{"compound": "W on In's site with added H near the interface of amorphous Al2O3 on amorphous In3GaZn2O8", "system": "0.3 Å into the amorphous In3GaZn2O8 from interface 1", "method": "r²SCAN", "remark": "one site in one model; not checked against measurements", "hydrogen binding energy with respect to interstitial H 5.3 Å into amorphous In3GaZn2O8 (positive = bound), Fermi level at the valence-band maximum of amorphous In3GaZn2O8 [eV]": -1.63, "binding energy relative to interstitial H 5.3 Å into amorphous In3GaZn2O8, bound positive, midgap Fermi level of amorphous In3GaZn2O8 [eV]": -1.63, "hydrogen binding energy with respect to interstitial H 5.3 Å into amorphous In3GaZn2O8 (positive = bound), Fermi level at the conduction-band minimum of amorphous In3GaZn2O8 [eV]": -1.63}